Relaxed structures from a DFT study of B on Zn's site in MgZn7Se8 (F-43m)

They can include metastable forms and reference structures, such as a clean host or a free molecule. Learned potentials proposed many of the starting structures, and made any amorphous part.

A periodic cell (BMg4Se32Zn27, charge -1), relaxed in r2SCAN with forces of up to 0.13 eV/Å left:
64
Lattice="0 11.4043 0 -11.4043 0 0 0 0 11.4043" pbc="T T T"
Mg -0.052 0.025 0.042
Mg -5.73 5.689 0.022
Zn -8.601 8.551 0.035
Zn -5.784 11.366 0.005
Zn -8.654 2.886 0.083
Zn -11.399 5.594 0.103
Se -4.394 1.469 1.34
Se -1.431 9.794 1.389
Se -1.38 3.992 1.521
Se -7.191 4.244 1.485
Se -9.97 7.074 1.461
Se -4.236 7.085 1.508
Se -7.2 9.992 1.475
Se -10.168 1.564 1.607
Zn -2.249 0.577 2.089
B -0.777 2.026 2.218
Zn -8.653 0.031 2.918
Zn -5.77 2.815 2.871
Zn -2.82 5.592 2.899
Zn -0.027 8.468 2.872
Zn -5.611 8.636 2.926
Zn -8.544 5.684 2.978
Se -4.087 10.078 4.101
Se -9.954 4.233 4.205
Se -7.201 1.44 4.283
Se -1.132 1.732 4.317
Se -4.331 4.25 4.292
Se -1.474 7.099 4.273
Se -7.08 7.182 4.292
Se -10.015 9.931 4.293
Zn -2.911 8.621 5.608
Mg -5.63 11.341 5.615
Zn -11.377 0.033 5.684
Zn -8.609 2.94 5.678
Zn -2.835 2.886 5.678
Mg -11.326 5.657 5.689
Zn -5.716 5.727 5.736
Zn -8.535 8.551 5.734
Se -9.956 1.433 7.146
Se -4.248 1.458 7.133
Se -4.268 7.17 7.112
Se -1.427 9.987 7.102
Se -7.136 4.289 7.15
Se -1.461 4.271 7.174
Se -9.949 7.18 7.196
Se -7.146 9.979 7.16
Zn -0.041 2.817 8.535
Zn -2.848 5.734 8.526
Zn -2.881 11.378 8.529
Zn -8.567 0.01 8.574
Zn -5.74 2.819 8.554
Zn -8.568 5.706 8.583
Zn -5.729 8.546 8.551
Zn -0.031 8.556 8.591
Se -1.515 1.451 9.921
Se -4.288 4.289 9.885
Se -7.199 1.443 10.032
Se -10.015 4.256 9.979
Se -1.414 7.053 10.024
Se -7.181 7.174 9.971
Se -9.969 9.969 9.971
Se -4.3 9.955 9.996
Zn -2.945 2.883 11.34
Zn -2.898 8.458 11.4

A periodic cell (BMg8Se64Zn55, charge -1), relaxed in r2SCAN with forces of up to 0.12 eV/Å left:
128
Lattice="-11.4043 0 11.4043 0 11.4043 11.4043 -11.4043 11.4043 0" pbc="T T T"
Mg -0.04 0.045 0.052
Zn -2.217 0.591 2.059
B -0.731 2.038 2.163
Zn -5.706 8.53 2.828
Zn -2.787 5.601 2.878
Zn -8.613 11.452 2.898
Se -12.654 12.999 4.246
Se -4.292 4.244 4.269
Se -7.14 7.106 4.258
Se -9.998 9.953 4.268
Zn -2.798 2.888 5.679
Zn -5.719 5.681 5.685
Zn -8.57 8.531 5.685
Zn -2.843 8.506 5.677
Zn -11.366 11.45 5.675
Mg -5.718 11.382 5.679
Se -7.135 4.247 7.122
Se -9.961 7.138 7.147
Se -4.288 7.101 7.109
Se -7.176 9.921 7.141
Se -12.808 9.99 7.098
Se -15.616 12.871 7.135
Se -9.935 12.851 7.117
Se -12.832 15.676 7.159
Zn -14.235 5.729 8.533
Zn -8.567 5.684 8.535
Zn -11.418 8.543 8.545
Zn -5.722 8.528 8.53
Zn -17.087 8.566 8.543
Zn -14.228 11.412 8.534
Zn -8.569 11.395 8.533
Zn -2.868 11.379 8.521
Zn -11.385 14.257 8.532
Zn -14.254 17.089 8.541
Zn -19.944 11.406 8.562
Zn -17.107 14.223 8.553
Se -7.176 7.136 9.929
Se -9.943 9.922 9.939
Se -4.294 9.947 9.947
Se -7.138 12.817 9.948
Se -12.843 12.864 9.942
Se -15.653 15.632 9.938
Se -12.825 18.51 9.947
Se -9.993 4.244 9.955
Se -12.795 7.074 10.022
Se -15.657 9.976 9.989
Se -18.567 12.843 10.026
Se -9.958 15.686 9.963
Mg -5.717 5.683 11.398
Zn -14.242 8.522 11.413
Zn -8.56 8.524 11.409
Zn -2.895 8.482 11.358
Zn -19.967 8.585 11.398
Zn -17.109 11.399 11.409
Mg -11.399 11.385 11.4
Zn -5.742 11.362 11.369
Zn -14.251 14.248 11.395
Zn -8.557 14.244 11.383
Zn -11.398 17.1 11.385
Zn -8.612 2.893 11.468
Zn -11.359 5.618 11.473
Se -4.361 12.863 12.725
Se -7.126 9.943 12.827
Se -15.674 12.823 12.832
Se -7.166 15.636 12.849
Se -12.824 15.673 12.819
Se -9.97 18.52 12.815
Se -12.845 21.209 12.773
Se -12.743 4.024 12.904
Se -15.602 7.098 12.884
Se -9.951 7.085 12.854
Se -12.851 9.923 12.871
Se -18.563 10.006 12.853
Se -9.941 12.85 12.856
Se -18.572 15.655 12.88
Se -15.677 18.543 12.86
Se -21.514 12.975 12.991
Zn -8.543 11.385 14.24
Zn -11.407 14.244 14.242
Zn -5.722 14.228 14.242
Zn -14.254 17.112 14.239
Zn -8.569 17.086 14.231
Zn -11.391 8.515 14.255
Zn -14.256 11.386 14.25
Zn -17.116 14.249 14.25
Zn -11.417 19.916 14.255
Zn -17.013 20.034 14.327
Zn -19.943 17.084 14.379
Se -15.512 21.47 15.52
Se -15.65 9.913 15.636
Se -21.37 15.608 15.573
Se -9.946 15.629 15.64
Se -12.832 7.107 15.652
Se -9.968 9.958 15.675
Se -12.832 12.817 15.673
Se -7.15 12.828 15.651
Se -18.574 12.875 15.658
Se -15.682 15.679 15.672
Se -18.481 18.569 15.69
Se -12.876 18.553 15.654
Zn -14.31 20.044 17.026
Mg -17.013 22.753 17.044
Zn -11.405 11.382 17.09
Zn -14.273 14.247 17.09
Zn -8.551 14.225 17.089
Zn -19.987 14.366 17.055
Mg -22.699 17.06 17.074
Zn -17.087 17.136 17.115
Mg -11.418 17.087 17.086
Zn -19.917 19.963 17.117
Se -12.836 9.951 18.511
Se -15.664 12.844 18.542
Se -9.977 12.809 18.519
Se -12.871 15.636 18.548
Se -18.508 15.698 18.53
Se -15.646 18.564 18.521
Se -21.33 18.586 18.57
Se -18.532 21.383 18.563
Zn -11.425 14.227 19.926
Zn -17.111 14.251 19.936
Zn -19.928 17.129 19.945
Zn -22.791 19.974 19.96
Se -12.886 12.844 21.299
Se -15.661 15.684 21.299
Se -18.554 18.593 21.359
Se -21.366 21.393 21.366
Zn -14.288 14.28 22.734
Mg -17.105 17.105 22.805

A periodic cell (BMg4Se32Zn27, charge +1), relaxed in HSE06:
64
Lattice="0 11.4043 0 -11.4043 0 0 0 0 11.4043" pbc="T T T"
Mg -0.007 0.037 0.044
Zn -2.798 2.789 0.05
Zn -8.593 2.879 0.046
Zn -11.36 5.655 0.047
Mg -5.683 5.696 0.006
Zn -2.853 8.529 0.009
Zn -8.547 8.553 0.005
Zn -5.715 11.389 0.008
Se -4.276 1.419 1.436
Se -9.976 7.126 1.436
Se -7.155 4.235 1.467
Se -4.2 7.11 1.49
Se -1.441 9.936 1.452
Se -7.161 10.005 1.454
Se -1.221 4.077 1.625
Se -10.144 1.641 1.655
Zn -2.797 0.03 2.808
Zn -8.593 5.656 2.823
Zn -8.596 0.027 2.902
B -11.392 2.845 2.858
Zn -5.693 2.846 2.856
Zn -2.798 5.652 2.914
Zn -5.696 8.54 2.861
Zn -0.003 8.546 2.856
Se -1.222 1.613 4.09
Se -10.144 4.047 4.061
Se -7.155 1.458 4.244
Se -4.202 9.979 4.227
Se -4.276 4.266 4.283
Se -7.161 7.087 4.269
Se -1.443 7.161 4.259
Se -9.979 9.965 4.281
Zn -11.364 0.03 5.672
Zn -8.595 2.8 5.675
Zn -2.797 2.893 5.673
Zn -5.715 5.695 5.718
Mg -0.007 5.658 5.666
Zn -8.547 8.537 5.718
Zn -2.856 8.558 5.714
Mg -5.681 11.403 5.704
Se -9.98 1.421 7.142
Se -4.202 1.475 7.128
Se -7.16 4.249 7.102
Se -9.959 7.125 7.141
Se -4.273 7.118 7.134
Se -1.407 10.006 7.1
Se -1.441 4.25 7.17
Se -7.15 9.948 7.158
Zn -2.856 11.392 8.548
Zn -5.696 2.841 8.566
Zn -0.003 2.846 8.56
Zn -8.547 5.697 8.553
Zn -2.853 5.693 8.577
Zn -5.7 8.546 8.56
Zn -0.004 8.542 8.564
Zn -8.547 11.388 8.569
Se -1.443 1.443 9.945
Se -7.161 1.433 10.02
Se -4.201 4.212 9.996
Se -9.976 4.266 9.98
Se -7.154 7.149 9.957
Se -1.407 7.084 10.023
Se -9.959 9.965 9.981
Se -4.273 9.972 9.989

A periodic cell (BMg4Se32Zn27, net moment 1 μB), relaxed in HSE06:
64
Lattice="0 11.4043 0 -11.4043 0 0 0 0 11.4043" pbc="T T T"
Zn -5.707 0.013 0.016
Zn -2.829 2.97 0.017
Zn -0.13 5.673 0.029
Zn -8.582 8.543 0.015
Mg -0.026 0.073 0.068
Zn -8.617 2.904 0.066
Se -4.255 1.455 1.396
Se -10.013 7.101 1.408
Se -4.28 7.188 1.438
Se -1.433 9.929 1.448
Se -7.145 9.982 1.43
Se -7.132 4.231 1.471
Se -1.391 4.227 1.475
Se -10.046 1.536 1.705
Zn -2.829 5.685 2.732
Zn -2.783 0.052 2.777
Zn -8.617 5.636 2.798
Zn -5.671 2.826 2.876
Zn -11.401 8.521 2.869
Zn -5.712 8.563 2.864
Zn -8.542 11.378 2.904
B -10.864 2.331 3.371
Se -1.177 1.548 4.154
Se -10.045 3.997 4.166
Se -4.254 4.305 4.247
Se -1.478 7.134 4.23
Se -4.186 9.993 4.215
Se -7.128 1.434 4.268
Se -7.171 7.074 4.25
Se -9.969 9.941 4.291
Mg -0.025 5.635 5.63
Zn -11.364 0.009 5.693
Zn -8.542 2.799 5.729
Zn -2.783 2.924 5.65
Zn -5.706 5.686 5.689
Zn -8.554 8.512 5.72
Zn -2.84 8.554 5.691
Mg -5.659 11.389 5.717
Se -4.187 1.487 7.114
Se -7.145 4.273 7.124
Se -9.986 7.108 7.127
Se -4.292 7.139 7.105
Se -1.412 10 7.106
Se -9.97 1.411 7.166
Se -1.433 4.255 7.178
Se -7.166 9.95 7.157
Zn -5.713 2.838 8.543
Zn -2.873 5.721 8.541
Zn -0.004 8.563 8.544
Zn -2.84 0.011 8.553
Zn -11.401 2.833 8.585
Zn -8.582 5.687 8.564
Zn -5.714 8.551 8.556
Zn -8.554 11.387 8.595
Se -4.28 4.264 9.919
Se -7.183 7.164 9.942
Se -7.171 1.452 10.032
Se -1.478 1.472 9.972
Se -10.014 4.294 10.006
Se -1.446 7.155 9.952
Se -9.986 9.98 9.998
Se -4.292 10.002 9.967
Mg -5.715 5.716 11.391
Zn -2.873 8.565 11.385

A periodic cell (BMg4Se32Zn27, charge -1), relaxed in HSE06:
64
Lattice="0 11.4043 0 -11.4043 0 0 0 0 11.4043" pbc="T T T"
Mg -5.738 5.689 0.013
Zn -8.596 8.522 0.029
Mg -0.026 0.046 0.108
Zn -8.681 2.853 0.137
Zn -2.837 2.936 0.05
Se -4.299 1.427 1.403
Se -1.391 4.323 1.379
Se -10.017 7.077 1.426
Se -4.279 7.165 1.45
Se -7.1 9.947 1.39
Se -7.174 4.206 1.496
Se -1.463 9.904 1.483
Se -10.078 1.481 1.768
Zn -2.802 0.033 2.841
Zn -8.681 5.565 2.849
Zn -2.837 5.652 2.765
Zn -8.505 11.313 2.841
Zn -5.695 2.805 2.897
Zn -5.719 8.53 2.88
Zn -0.027 8.483 2.881
B -10.922 2.029 3.673
Se -1.584 1.996 3.706
Se -10.078 3.935 4.221
Se -4.22 9.955 4.237
Se -7.162 1.415 4.288
Se -4.3 4.299 4.275
Se -7.194 7.047 4.254
Se -1.491 7.111 4.266
Se -9.887 9.834 4.251
Zn -10.622 0.589 5.114
Zn -2.803 2.861 5.669
Mg -0.026 5.595 5.656
Zn -5.698 5.718 5.686
Mg -5.676 11.376 5.73
Zn -8.504 2.861 5.793
Zn -8.541 8.461 5.759
Zn -2.77 8.626 5.756
Se -1.303 10.146 6.96
Se -4.274 7.161 7.1
Se -4.22 1.465 7.151
Se -1.463 4.219 7.202
Se -7.099 4.312 7.16
Se -10.005 7.096 7.16
Se -7.167 9.923 7.184
Se -9.887 1.451 7.272
Zn -0.078 8.664 8.443
Zn -2.889 5.718 8.546
Zn -2.77 11.35 8.48
Zn -5.718 2.823 8.576
Zn -0.026 2.821 8.623
Zn -8.595 5.674 8.585
Zn -5.696 8.534 8.572
Zn -8.541 11.347 8.646
Se -4.279 4.252 9.942
Se -1.464 7.213 9.893
Se -4.274 10.007 9.946
Se -1.491 1.436 9.996
Se -10.017 4.277 10.029
Se -7.189 7.152 9.954
Se -10.005 9.947 10.011
Se -7.194 1.449 10.059
Zn -5.698 0.016 11.389
Zn -0.132 5.751 11.355
Zn -2.89 8.56 11.388

A periodic cell (BMg4Se32Zn27, net moment 1 μB), relaxed in HSE06:
64
Lattice="0 11.4043 0 -11.4043 0 0 0 0 11.4043" pbc="T T T"
Mg -11.393 0.038 0.047
Zn -2.811 2.844 0.047
Mg -5.687 5.695 0.006
Zn -2.857 8.533 0
Zn -8.554 8.552 0.007
Zn -5.721 11.391 0.007
Zn -8.6 2.863 0.051
Zn -0.005 5.642 0.059
Se -4.275 1.425 1.427
Se -9.986 7.114 1.431
Se -7.161 9.997 1.439
Se -7.159 4.233 1.467
Se -4.22 7.13 1.475
Se -1.442 9.938 1.45
Se -1.258 4.076 1.621
Se -10.133 1.622 1.653
Zn -2.798 0.038 2.809
Zn -8.6 5.65 2.838
Zn -5.7 8.555 2.845
Zn -8.6 0.023 2.866
B -11.379 2.846 2.857
Zn -5.696 2.839 2.862
Zn -2.81 5.652 2.857
Zn -0.004 8.54 2.858
Se -1.218 1.615 4.085
Se -10.131 4.048 4.081
Se -7.173 1.456 4.245
Se -4.201 9.985 4.225
Se -4.275 4.274 4.276
Se -7.156 7.095 4.265
Se -1.452 7.147 4.253
Se -9.981 9.967 4.28
Zn -11.371 0.03 5.67
Mg -5.684 0.004 5.697
Zn -8.599 2.835 5.679
Zn -2.798 2.891 5.663
Mg -11.393 5.654 5.664
Zn -5.721 5.694 5.714
Zn -8.549 8.534 5.713
Zn -2.853 8.562 5.703
Se -9.981 1.421 7.137
Se -4.201 1.476 7.119
Se -7.16 4.262 7.11
Se -9.959 7.13 7.143
Se -4.274 7.125 7.125
Se -1.416 10.013 7.094
Se -1.442 4.25 7.167
Se -7.152 9.951 7.155
Zn -2.853 11.403 8.545
Zn -0.004 2.843 8.565
Zn -5.699 2.856 8.551
Zn -8.554 5.694 8.555
Zn -2.857 5.701 8.571
Zn -5.701 8.548 8.557
Zn -0.007 8.555 8.55
Zn -8.549 11.393 8.571
Se -7.156 1.437 10.01
Se -1.452 1.449 9.958
Se -4.22 4.227 9.975
Se -9.986 4.27 9.993
Se -1.409 7.099 10.006
Se -7.158 7.15 9.955
Se -9.96 9.962 9.975
Se -4.274 9.979 9.981

A periodic cell (BMg4Se32Zn27, charge +1), relaxed in DD-RSH-CAM with forces of up to 0.12 eV/Å left:
64
Lattice="0 11.4043 0 -11.4043 0 0 0 0 11.4043" pbc="T T T"
Mg -0.005 0.044 0.049
Mg -5.681 5.695 0.007
Zn -2.853 8.53 0.011
Zn -8.547 8.553 0.006
Zn -5.715 11.39 0.009
Zn -2.794 2.794 0.054
Zn -8.595 2.876 0.051
Zn -11.364 5.65 0.052
Se -4.275 1.419 1.437
Se -9.977 7.125 1.437
Se -1.434 9.946 1.446
Se -7.148 4.242 1.46
Se -4.206 7.102 1.486
Se -7.163 10.005 1.457
Se -1.217 4.07 1.632
Se -10.153 1.644 1.658
Zn -2.793 0.034 2.813
Zn -8.595 5.651 2.825
Zn -8.598 0.032 2.899
B -11.396 2.844 2.858
Zn -5.694 2.847 2.856
Zn -2.794 5.648 2.909
Zn -5.695 8.541 2.861
Zn -0.004 8.547 2.856
Se -1.219 1.619 4.084
Se -10.153 4.044 4.058
Se -4.207 9.987 4.232
Se -7.148 1.452 4.25
Se -4.275 4.265 4.283
Se -7.163 7.085 4.266
Se -1.438 7.152 4.265
Se -9.98 9.966 4.281
Zn -11.369 0.035 5.667
Mg -5.679 0.001 5.701
Zn -8.598 2.803 5.67
Zn -2.794 2.889 5.669
Zn -5.715 5.693 5.717
Mg -0.005 5.653 5.659
Zn -8.547 8.537 5.718
Zn -2.855 8.558 5.713
Se -9.98 1.421 7.14
Se -4.207 1.47 7.12
Se -7.163 4.245 7.102
Se -9.969 7.115 7.131
Se -4.272 7.117 7.133
Se -7.141 9.957 7.149
Se -1.406 10.007 7.099
Se -1.434 4.256 7.161
Zn -2.855 11.393 8.548
Zn -5.695 2.841 8.566
Zn -0.004 2.846 8.56
Zn -8.547 5.696 8.553
Zn -2.853 5.691 8.577
Zn -5.7 8.547 8.56
Zn -0.003 8.543 8.564
Zn -8.547 11.389 8.569
Se -7.162 1.436 10.021
Se -1.438 1.438 9.954
Se -4.206 4.216 10.005
Se -9.977 4.265 9.982
Se -7.146 7.141 9.965
Se -1.405 7.082 10.025
Se -9.969 9.975 9.992
Se -4.272 9.973 9.99

A periodic cell (BMg4Se32Zn27, net moment 1 μB), relaxed in DD-RSH-CAM with forces of up to 0.11 eV/Å left:
64
Lattice="0 11.4043 0 -11.4043 0 0 0 0 11.4043" pbc="T T T"
Zn -5.708 0.015 0.015
Zn -2.824 2.964 0.028
Zn -0.127 5.667 0.035
Zn -8.581 8.547 0.018
Mg -0.029 0.076 0.071
Zn -8.619 2.9 0.069
Se -4.258 1.451 1.404
Se -10.012 7.1 1.41
Se -4.276 7.178 1.435
Se -1.431 9.933 1.446
Se -7.144 9.986 1.432
Se -7.131 4.238 1.464
Se -1.37 4.207 1.495
Se -10.061 1.548 1.702
Zn -2.824 5.674 2.738
Zn -2.778 0.061 2.784
Zn -8.619 5.634 2.802
Zn -5.674 2.827 2.875
Zn -11.399 8.524 2.869
Zn -5.712 8.56 2.867
Zn -8.548 11.387 2.903
B -10.842 2.302 3.401
Se -1.177 1.555 4.147
Se -10.061 4 4.154
Se -1.472 7.129 4.231
Se -4.194 10.002 4.217
Se -7.123 1.43 4.272
Se -4.258 4.298 4.252
Se -7.176 7.077 4.253
Se -9.971 9.946 4.29
Zn -2.778 2.918 5.642
Mg -0.028 5.632 5.626
Zn -11.367 0.011 5.691
Zn -8.547 2.8 5.719
Zn -5.708 5.687 5.688
Zn -8.554 8.518 5.718
Zn -2.84 8.557 5.685
Mg -5.661 11.391 5.715
Se -4.195 1.485 7.104
Se -7.144 4.27 7.12
Se -9.989 7.102 7.117
Se -4.294 7.145 7.098
Se -1.417 9.999 7.107
Se -9.971 1.412 7.16
Se -1.431 4.256 7.173
Se -7.156 9.955 7.151
Zn -2.841 0.017 8.549
Zn -5.712 2.835 8.546
Zn -2.874 5.723 8.536
Zn -11.403 8.562 8.545
Zn -11.399 2.833 8.582
Zn -8.581 5.684 8.56
Zn -5.712 8.551 8.555
Zn -8.554 11.389 8.589
Se -4.276 4.267 9.929
Se -7.186 7.162 9.944
Se -7.176 1.449 10.03
Se -1.473 1.471 9.977
Se -10.012 4.291 10.007
Se -1.447 7.151 9.956
Se -9.989 9.989 10.005
Se -4.294 10.008 9.961
Mg -5.718 5.718 11.388
Zn -2.874 8.57 11.384

A periodic cell (BMg4Se32Zn27, charge -1), relaxed in DD-RSH-CAM with forces of up to 0.12 eV/Å left:
64
Lattice="0 11.4043 0 -11.4043 0 0 0 0 11.4043" pbc="T T T"
Mg -5.738 5.689 0.013
Zn -8.595 8.523 0.028
Mg -0.026 0.052 0.114
Zn -8.688 2.852 0.143
Zn -2.83 2.934 0.062
Se -4.298 1.423 1.409
Se -1.365 4.313 1.388
Se -10.016 7.077 1.425
Se -4.281 7.152 1.446
Se -7.099 9.949 1.39
Se -7.166 4.213 1.489
Se -1.456 9.909 1.478
Se -10.097 1.492 1.765
Zn -2.797 0.032 2.847
Zn -8.688 5.559 2.85
Zn -2.83 5.64 2.768
Zn -8.517 11.321 2.839
Zn -5.699 2.803 2.899
Zn -5.719 8.527 2.881
Zn -0.031 8.478 2.881
B -10.913 2.026 3.676
Se -1.565 1.994 3.709
Se -10.097 3.938 4.211
Se -7.199 7.042 4.25
Se -9.893 9.828 4.248
Se -4.229 9.962 4.245
Se -7.167 1.408 4.294
Se -4.299 4.293 4.279
Se -1.49 7.1 4.275
Zn -10.665 0.564 5.138
Mg -0.026 5.589 5.65
Zn -2.798 2.855 5.67
Zn -5.694 5.721 5.687
Mg -5.681 11.38 5.727
Zn -8.517 2.864 5.786
Zn -8.542 8.46 5.761
Zn -2.759 8.637 5.754
Se -1.274 10.178 6.928
Se -4.229 1.457 7.144
Se -4.266 7.169 7.097
Se -1.456 4.224 7.197
Se -7.098 4.313 7.157
Se -10.015 7.085 7.151
Se -7.161 9.929 7.177
Se -9.893 1.454 7.278
Zn -0.072 8.677 8.43
Zn -2.89 5.716 8.546
Zn -2.759 11.352 8.469
Zn -5.719 2.821 8.579
Zn -0.031 2.821 8.628
Zn -8.595 5.674 8.583
Zn -5.694 8.534 8.572
Zn -8.542 11.346 8.647
Se -1.463 7.222 9.884
Se -4.266 10.01 9.937
Se -1.489 1.427 10.006
Se -10.015 4.278 10.029
Se -4.281 4.257 9.955
Se -7.183 7.147 9.959
Se -10.015 9.956 10.021
Se -7.198 1.452 10.064
Zn -5.694 0.015 11.385
Zn -0.128 5.756 11.35
Zn -2.89 8.56 11.39

A periodic cell (BMg4Se32Zn27, net moment 1 μB), relaxed in DD-RSH-CAM with forces of up to 0.10 eV/Å left:
64
Lattice="0 11.4043 0 -11.4043 0 0 0 0 11.4043" pbc="T T T"
Mg -5.685 5.693 0.008
Zn -2.856 8.533 0.004
Zn -8.556 8.552 0.008
Zn -5.72 11.394 0.009
Mg -11.381 0.045 0.055
Zn -8.607 2.85 0.061
Zn -2.812 2.859 0.05
Zn -0.019 5.633 0.068
Se -4.272 1.426 1.427
Se -9.986 7.107 1.432
Se -1.434 9.949 1.443
Se -7.157 9.993 1.44
Se -7.156 4.24 1.46
Se -4.231 7.128 1.47
Se -1.268 4.071 1.627
Se -10.139 1.612 1.658
Zn -2.791 0.043 2.816
Zn -2.81 5.649 2.842
Zn -5.697 8.557 2.846
Zn -8.602 0.026 2.854
B -11.381 2.848 2.855
Zn -5.699 2.84 2.861
Zn -8.606 5.64 2.851
Zn -0.005 8.539 2.857
Se -1.216 1.619 4.081
Se -10.136 4.044 4.09
Se -4.206 9.995 4.231
Se -7.171 1.45 4.251
Se -4.272 4.274 4.275
Se -7.155 7.096 4.262
Se -1.446 7.132 4.258
Se -9.98 9.97 4.278
Zn -11.377 0.038 5.662
Mg -5.684 0.008 5.692
Zn -8.601 2.848 5.676
Zn -2.791 2.884 5.657
Mg -11.38 5.646 5.656
Zn -5.72 5.692 5.712
Zn -8.55 8.534 5.712
Zn -2.851 8.56 5.699
Se -9.98 1.422 7.135
Se -4.206 1.47 7.11
Se -7.156 4.261 7.114
Se -9.968 7.123 7.136
Se -4.274 7.124 7.124
Se -7.144 9.96 7.146
Se -1.417 10.015 7.092
Se -1.434 4.257 7.156
Zn -2.851 0.003 8.546
Zn -5.696 2.855 8.549
Zn -0.004 8.557 8.548
Zn -0.005 2.843 8.566
Zn -8.557 5.693 8.555
Zn -2.856 5.697 8.571
Zn -5.703 8.548 8.558
Zn -8.55 11.393 8.571
Se -7.155 1.44 10.009
Se -1.446 1.444 9.973
Se -4.232 4.233 9.977
Se -9.987 4.269 9.999
Se -7.152 7.142 9.964
Se -1.407 7.101 10.004
Se -9.968 9.97 9.982
Se -4.273 9.98 9.982
